First-principles data

Compound, Space group, System, Method, Atomic volume [Å3/atom]
LiInSeS, I212121, -, DFT (r2SCAN), 24
BeMn3O6, R3, -, DFT (r2SCAN), 10
Ba2N2Cl, C2/c, -, PET-OMAD-S (machine-learned potential), 23
Ta5WN6, P-6, -, DFT-PBEsol, 11
ScAgZrS4, Imma, -, DFT (r2SCAN), 22
H4PbNCl3, R3, at 8 GPa, PET-MAD-S 1.6 (machine-learned potential), 16
VIrSb, F-43m, at 2.5 GPa, CHGNet 0.3.0 (machine-learned potential), 19
MgSn2Bi2, Cmc21, -, hybrid DFT (HSE06), 30